Simulation summary

When RbTlTe (space group R3m) is calculated with PET-OMAD-S (machine-learned potential), the volume per atom is 42 Å³/atom.